| crystal | case | functional | lowest Wiberg bond order from Ga to the ligand's carbonyl O | highest Wiberg bond order from Ga to the ligand's carbonyl O | smallest Ga–O(water) Wiberg bond index (WBI) | greatest Ga–Ow Wiberg index among the water ligands |
|---|---|---|---|---|---|---|
| [Ga(C5HF6O2)(H2O)4]²⁺ in aqueous solution | octahedral, singlet, ligand bound by 2 carbonyl O; ligand, in any protonation state: hexafluoroacetylacetonate | ωB97M-V/SMD//B3LYP-D4 with no outer waters | 0.43 | 0.44 | 0.39 | 0.40 |